DFT results

* Nb-doped InGaZnO$_{4}$ (R3m, 11.1% of Ga sites substituted, 1.4×10²¹ cm⁻³), host crystal with unmixed Ga and Zn layers at its undoped r2SCAN lattice constants, regularly spaced neutral dopants on sites with mirror symmetry only, without spin-orbit effects: LAK on r2SCAN geometries (remark: not checked against measurements; another form is close in energy, and other methods may prefer it) Fermi level relative to the conduction band minimum 1.235 eV
* dissociation of adsorbed PF$_{2}$O into adsorbed PF$_{2}$ and O on Mo(110): RPBE//rev-vdW-DF2 reaction barrier measured from the adsorbed reactant 0.62 eV